Computed values

## NiLuLiSi [F-43m]
GGA-PBEsol results
lowest optical phonon at the zone centre (negative if imaginary): 186.5 cm⁻¹